Calculated properties

Calculations on a Zn atom (bonded to 4 O at 1.97 to 2.12 Å) in amorphous Ga-Zn-O with Ga:Zn = 1:1 (quenched structure 8, no defects) with HSE06 on r2SCAN geometries (remark: such values missed their lab check; a learned potential made the glass; the sign means little, as η is near 1) yield a quadrupole coupling C_Q of ⁶⁷Zn of 19.5 MHz.
With LDA, we obtain for La,Cl-codoped polar orthorhombic ZrO₂ (Pca2₁) with La on 6.25% of cation sites and Cl on 3.12% of anion sites (σ = 0, Zr₃₀La₂O₆₂Cl₂ SQS (one configuration), monodomain, direction 1 = longest axis, direction 3 = +P defined from the fluorite structure) (remark: not checked against measurements) an elastic constant C44 of 80 GPa, an elastic constant C55 of 86 GPa and an elastic constant C66 of 112 GPa.
With DD-PBE0 on HSE06 geometries, we obtain for a Ni atom occupying a Si lattice site in 3C-SiC in F4̄3m (3C polytype, charge 0, spin 1, about Cs symmetry, nucleus: C with 4 Si at 1.88 to 1.89 Å, 4.76 Å from the atom with the most spin, mean of 4 alike) an isotropic ¹³C hyperfine coupling a of 5.62 MHz, an axial ¹³C hyperfine coupling b (A∥ = a + 2b) of 1.30 MHz and a net spin on the atom (in its Voronoi cell) of 0.022 electrons.
Calculations on a Mn atom occupying a Ga lattice site next to a Si atom occupying a Ga lattice site in GaN (charge +1, spin 2, about Cs symmetry, nucleus: N with 1 Mn at 1.94 Å and 3 Ga at 1.95 to 1.98 Å, 1.94 Å from the atom with the most spin) with DD-PBE0 on HSE06 geometries yield an isotropic ¹⁴N hyperfine coupling a of -1.86 MHz, an axial ¹⁴N hyperfine coupling b (A∥ = a + 2b) of -1.25 MHz, a quadrupole coupling eQVzz/h of ¹⁴N of 0.78 MHz and a net spin on the atom (in its Voronoi cell) of -0.032 electrons.
Calculations on a P interstitial in cristobalite-like GeSe₂ in I4̄2d (under the most favourable growth conditions for the dopant, Δμ_P = 0 eV relative to the elemental phase) with r2SCAN+rVV10 with HSE06 band edges (remark: a lower state may be missing; an unsure finite-size correction; not checked against measurements) yield a formation energy with Fermi level at valence band top (charge +3) of 0.73 eV.
With r2SCAN+rVV10, we obtain for the reaction O-H* + O-Si(OH)3* → (O)2Si(OH)2* + H2O (condensation; following O-H* + SiCl4 → O-SiCl3* + HCl and then O-SiCl3* + H2O → O-SiCl2(OH)* + HCl and then O-SiCl2(OH)* + H2O → O-SiCl(OH)2* + HCl and then O-SiCl(OH)2* + H2O → O-Si(OH)3* + HCl; the grafted Si is bonded to one O of the surface) on hydroxylated α-Al2O3(0001), with 15.3 bridging OH per nm² (1.37 nm² cell) a zero-point correction to the activation barrier of -0.13 eV and a zero-point correction to the reaction energy (to the separated products) of -0.17 eV.
With HSE06, we obtain for an Al atom occupying a Zr lattice site next to a Ti atom occupying a Hf lattice site in ordered Hf₀.₅Zr₀.₅O₂ in Pc (polar orthorhombic phase, alternating Hf/Zr (001) layers, charge state 0, S = 1/2, approximately C1 symmetry) (remark: a lower, rearranged state exists) a net spin on all the Al atoms of -0.01 electrons, a net spin on all the Hf atoms of -0.01 electrons, a net spin on all the O atoms of 1.03 electrons, a net spin on all the Ti atoms of 0.00 electrons and a net spin on all the Zr atoms of -0.01 electrons.
Calculations on Ca on Ga's site next to In on Ga's site in beta-Ga2O3 in C2/m (charge +1, spin 1, on the Ga site with 6 O at a mean 2.00 Å and the Ga site with 6 O at a mean 2.00 Å, about C1 symmetry, nucleus: Ga with 6 O at 1.93 to 2.07 Å, 5.26 Å from the atom with the most spin) with PBEsol on HSE06 geometries yield a quadrupole coupling eQVzz/h of ⁶⁹Ga of 11.3 MHz and a net spin on the atom (in its Voronoi cell) of -0.004 electrons.